According to rev-vdW-DF2, the reaction Ru(PhEt)(chd)(g) + 28 H2O(g) → Ru(s) + 14 CO2(g) + 37 H2(g) (PhEt: ethylbenzene, chd: 1,3-cyclohexadiene) (remark: this method missed its lab check, putting depositions too far uphill) has an electronic reaction energy of 12.92 eV, a reaction free energy with each gas at 1 bar (200 °C) of -4.93 eV, a reaction free energy with each gas at 1 bar (300 °C) of -7.28 eV and a reaction free energy with each gas at 1 bar (400 °C) of -9.74 eV.
According to hybrid DFT (HSE06), interstitial C in C [Fd-3m] (net spin 1 μB at charge -1 and 0 μB at charge -2, in a metastable form at charge -2) (remark: one charge would lose its carrier to a band) has a mass-weighted displacement ΔQ between the charge states (-1/-2) of 0.44 amu^½ Å and a largest displacement of an atom between the charge states (-1/-2) of 0.04 Å.
At the hybrid DFT (HSE06) level, Ti_Ga–C_O in monoclinic gallia (charge 0, spin 1/2, on the Ga site with 6 O at a mean 2.00 Å and the O site with 3 Ga at a mean 1.87 Å, about Cs symmetry, nucleus: Ti with 1 C at 1.91 Å and 5 O at 1.92 to 2.15 Å, part of the defect, 1.91 Å from the atom with the most spin) (remark: not checked against measurements; this charge is never the stable one) shows a quadrupole coupling eQVzz/h of ⁴⁷Ti of -45.9 MHz and a field-gradient asymmetry η of 0.72.
According to HSE06 ΔSCF, an O atom (bonded to 2 Si at 1.62 Å with an angle of 148°; 2.4 Å from the defect's centre; 5.5 Å into the amorphous SiO2 from the other interface) at an O vacancy (charge 0; 4.5 Å into the amorphous SiO2 from the interface) in a stack of SiO2 on Si0.5Ge0.5(001) strained to Si (remark: atoms' shifts narrowly missed their lab check; one small model of the interface; the alloy is an ordered stand-in) has a core-level O 1s binding-energy shift (relative to the mean line inside the amorphous SiO2 without the defect) of -0.20 eV.
According to rev-vdW-DF2, the band of the umbrella of GeH3 bonded to Sn (one mode per cell) at the reacting site after the step Ge2H6(g) → GeH3* + GeH3* (at the two atoms of one dimer (bare Si and bare Sn)) on (2×1) Si(001) with H termination everywhere else (supercell cross-section 2.4 nm²) (remark: not checked against measurements; the product may have lower forms) has an infrared intensity (per cell, field normal to the surface) of 73 km/mol.
According to r²SCAN with HSE06 band edges, the point defect Pt_i in FeSi-type ruthenium monosilicide (remark: an unsure finite-size correction; a lower state may be missing; spin-orbit coupling matters here, and is left out; less sure for a partly filled d or f shell; a charge may not be stable; this method missed its lab check) has a transition level above valence band (+1/0) of 0.33 eV, a transition level below conduction band (+1/0) of 0.41 eV, a transition level above valence band (0/-1) of 0.47 eV, a transition level below conduction band (0/-1) of 0.28 eV, a transition level above valence band (-1/-2) of 0.56 eV and a transition level below conduction band (-1/-2) of 0.18 eV.
According to r²SCAN+rVV10, originally adsorbate-free NiSi(010) (space group setting Pnma, shortest cell edge b) after an uptake of 10.6 N atoms/nm² (1.13 nm^2 surface supercell) (remark: a rebuilt layer, which a real surface needn't reach; the starting surface has a lower form) has a mean Bader charge (added N bonded to 1 Ni and 3 Si) of -2.29 e, a mean N-Ni bond length (added N bonded to 1 Ni and 3 Si) of 2.245 Å and a mean N-Si bond length (added N bonded to 1 Ni and 3 Si) of 1.776 Å.
At the hybrid DFT (HSE06) level, a vacant Si site near the interface between a SiO2 overlayer and Si0.75Ge0.25(001) constrained to the in-plane lattice of Si (depth in Si0.75Ge0.25 = 7.8 Å relative to interface 1, first-shell neighbours 1×Ge, 3×Si) (remark: one site in one model; one charge is only metastable; this method missed its lab check) shows a vertical level above valence band of Si0.75Ge0.25 (charge +2 to +1) of -0.31 eV, a relaxation energy after the vertical transition (charge +2 to +1) of 0.09 eV, a vertical level above valence band of Si0.75Ge0.25 (charge +1 to +2) of -0.49 eV, a relaxation energy after the vertical transition (charge +1 to +2) of 0.10 eV and a mass-weighted displacement ΔQ between the charge states (+2/+1) of 1.7 amu^½ Å.